formula & space group & functional & computed electronic band gap [eV] \\
\hline
In4GeSb2Po & I-42m, #121 & r2SCAN+rVV10 & 0.0 \\
Cr2P2O7 & C2/m & DFT-HSE06 & 4.1 \\
PbGa2I2Br2 & C2/m, #12 & DFT-HSE06 & 2.8 \\
AmSI & R-3m, #166 & DFT-HSE06 & 1.6 \\
Lu3BiSe2 & P-3m1, #164 & DFT-HSE06 & 0.0 \\
AgMgNiCl6 & C2/c, #15 & r2SCAN+U & 0.0 \\
SrEu(OH)2I2 & Cm, #8 & DFT-r2SCAN & 0.9 \\
CaAgAu & Imm2, #44 & DFT-r2SCAN & 0.0 \\
C15H11Cl2NO2 & P-1, #2 & DFT-HSE06 & 3.2 \\
Mg3V2Si4O14 & C2/c, #15 & DFT-HSE06 & 3.1 \\
C16H10CdN6S2 & P-1, #2 & DFT-HSE06 & 3.2 \\
Ca2AlTiSi2O9F & P1 & DFT-HSE06 & 5.2 \\